First-principles data

CrPoBr [P3m1, #156] / r²SCAN+rVV10 / electric field gradient (EFG) Vzz at bromine nuclei -2.09 ×10²¹ V/m² / ηQ(Br) 0.00 / Br quadrupolar coupling magnitude 15.6 MHz / position of the highest-frequency peak in the bromine NQR spectrum 7.80 MHz
Mg3Pd2Zn2Ga4 [P-3m1] / r2SCAN meta-GGA / electric field gradient (EFG) Vzz at palladium nuclei 4.62 ×10²¹ V/m² / ηQ(Pd) 0.00 / Pd quadrupolar coupling magnitude 73.8 MHz / position of the highest-frequency peak in the palladium NQR spectrum 22.1 MHz / electric field gradient (EFG) Vzz at zinc nuclei 2.33 ×10²¹ V/m² / ηQ(Zn) 0.00
NaSb3F10 [P6_3, #173] / r2SCAN meta-GGA / electric field gradient (EFG) Vzz at sodium nuclei 0.69 ×10²¹ V/m² / ηQ(Na) 0.00 / Na quadrupolar coupling magnitude 1.73 MHz / position of the highest-frequency peak in the sodium NQR spectrum 0.863 MHz / electric field gradient (EFG) Vzz at antimony nuclei -36.1 ×10²¹ V/m² / ηQ(Sb) 0.02
Nb4TaB6 [Cmmm, #65] / r2SCAN meta-GGA / electric field gradient (EFG) Vzz at tantalum nuclei -13.0 ×10²¹ V/m² / ηQ(Ta) 0.76 / Ta quadrupolar coupling magnitude 999 MHz / position of the highest-frequency peak in the tantalum NQR spectrum 201 MHz